When Sr<sub>2</sub>ScNbO<sub>6</sub> (Amm2, orthorhombic) ((010)-plane biaxial strain: -1.5%) is calculated with PBEsol, the distance from oxygen to the furthest atom in its first coordination sphere is 2.142 Å and the (010) out-of-plane strain is 1.070 %.

When Hf<sub>2</sub>Zr<sub>2</sub>CN<sub>2</sub> (R3m, rhombohedral) ((0001)-plane biaxial strain: +0.75%) is calculated with PBE, the D(E) averaged from about 0.2 eV below to about 0.2 eV above E<sub>F</sub> is 0.461 states/eV per atom, the strain energy E<sub>s</sub> is 2.001 meV atom⁻¹ and the mean in-plane stress (negative in compression) is 2.928 GPa.